First-principles data

LDA run on S2SeTeTi2, sheet (remark: doubtful: the cell and its end members may not have kept one structure) finished: ΔE_mix vs. isostructural 2D TiSSe and 2D TiSTe = -14.42 meV/atom